Computed values

Crystal & Symmetry & Case & Theory & Remark & Result \\
\hline
a-In–Ga–Zn–O with cation ratio In:Ga:Zn = 1:3:2 & - & O atom (bonded to 2 Ga and 1 Zn at 1.83 to 1.90 Å), sample 7, generated by quenching, no defect introduced & HSE06 on r2SCAN geometries & such values missed their lab check; a learned potential made the glass & nuclear quadrupole coupling constant C_Q of ¹⁷O 5.19 MHz \\
L12 lanthanum tristannide & Pm$\bar{3}$m & no grain boundaries, completely diffuse surface scattering, orientation average & PBEsol + a Boltzmann size-effect model & not checked against measurements; its bulk resistivity comes from a calculation that missed its lab check; the lattice has imaginary phonons at 295 K in one or more functionals & electrical resistivity as a 5 nm thin film at 295 K 28.5 μΩ-cm; electrical resistivity as a 10 nm thin film at 295 K 23.7 μΩ-cm; electrical resistivity as a 20 nm thin film at 295 K 21.3 μΩ-cm; electrical resistivity as a 50 nm thin film at 295 K 20.0 μΩ-cm \\
three-coordinated Si defect (2 × Si, 1 × O neighbors) near the interface of Si(001) with HfSiO$_4$ & - & 0.6 Å into the Si from interface 2, the lower (001) face of Si against HfSiO4, total charge 0, reaction: Si• + H2 → Si-H + H & HSE06 + transition-state theory with a kT/h prefactor & one path at one site in one model; the released atom ends up bonded, not free; this method missed its lab check & log10 of the ZPE-corrected forward rate constant in s⁻¹ at 125 °C 4.4; log10 of the ZPE-corrected forward rate constant in s⁻¹ at 400 °C 8.1; log10 of the backward rate constant in s⁻¹, including ZPE correction, at 125 °C 0.1; log10 of the backward rate constant in s⁻¹, including ZPE correction, at 400 °C 5.5 \\
transition state of the gas-phase reaction MoO2Br2 + Si(OH)2(OSiH3)2 → MoO2(OSi(OH)(OSiH3)2)Br + HBr & - & singlet path; second reactant: a molecular model of a geminal silanol; surface modeled: silica & ωB97X-D3(BJ) & another of the model's groups binds in the highest saddle, which may lie too low & H···Br separation in the nascent bond 1.55 Å; Mayer's bond order for the nascent hydrogen-bromine bond 0.70 \\
fcc Cu(111)/O/fcc Cu(111) junction with 7.5 O atoms per nm² & - & bottom layer named first, in-plane close-packed rows parallel, upper lead aligned with lower lead & PBEsol & the same calculation in r2SCAN missed its lab check; an idealized interface & work of separation for the easiest cleavage plane 1.49 J m-2 \\
Mo-terminated A15 Mo3Al(001) / 2.7 O atoms per nm² / AlMo2-terminated A15 Mo3Al(001) junction & - & bottom layer named first, in-plane close-packed directions parallel & PBEsol & the same calculation in r2SCAN missed its lab check; an idealized interface & work of separation for the easiest cleavage plane 4.46 J m-2 \\
polar orthorhombic (Pca21) ZrO2 with N on 3.12% of the anion sites and H on 3.12% of the anion sites & - & stress-free, Zr32O60N2H2 cell & HSE06 & - & average clamped static dielectric constant 24.6; static dielectric constant along the long a axis at fixed strain 21.1; static dielectric constant along b at fixed strain 25.4; static dielectric tensor component ε$_{33}$ at fixed strain, with 3 along the polar axis c 27.2 \\
aqueous cleavage of the Si-H bond of Si(SiH3)(PH2)(OH)-H (a cluster model of silicon with phosphorus) by OH⁻ & - & explicit solvation by 3 further H2O, 1 mol dm⁻³ etchant, by an associative mechanism & B3LYP-D4/C-PCM & this method missed its lab check & free-energy increase ΔG at 25 °C between the two states identified by ωB97M-V as setting the barrier 77.8 kJ mol⁻¹ \\
Si(100)-(2×1):Cl with one Cl per dimer atom & - & reaction Cl* + Si2H6 → SiH3* + SiH3Cl, cell footprint 1.18 nm² & optB88-vdW//r2SCAN+rVV10 & r2SCAN+rVV10 missed its lab check on barriers; a higher saddle may lie on the way; the saddle covers only part of the step & ΔE$_{TS}$ (vs. separated reactants) 1.99 eV \\
alpha-quartz silicon dioxide & P3$_2$21 & complex formed by a hydrogen interstitial and interstitial oxygen, charge +1, atom: O with 1 O at 1.46 Å and 2 Si at 1.75 to 1.76 Å, bonded to the defect's own O & r2SCAN ΔSCF & such values missed their lab check; less sure, as charge may have moved towards the hole & E$_B$(O 1s) − E$_B$(O 1s, perfect crystal) 4.00 eV; final-state relaxation contribution to the O 1s BE shift from the perfect-lattice value -0.75 eV \\
the gas-phase addition WOCl4 + SiH4 → W(SiH3)(OH)Cl4 & - & - & ωB97X-D3(BJ) & - & ΔS‡(298 K, 1 bar) relative to separated reactants on the singlet surface -141.5 J/(mol K); ΔZPE‡ (singlet, relative to separated reactants) 0.6 kJ mol⁻¹ \\
rutile GeO2 & P42/mnm & Ta on Ge's site & HSE06 & this method missed its lab check on levels & photoluminescence linewidth at 300 K for recombination of a valence-band hole with the defect in charge state 0 0.66 eV \\